Calculated properties

Formula  Method  Energy referenced to the starting point [eV]
Si: silicon with 1 Cu and 2 H added, and 1 Si removed, in charge state −1, structure 2b6152  Ours   (PBEsol)  -1.97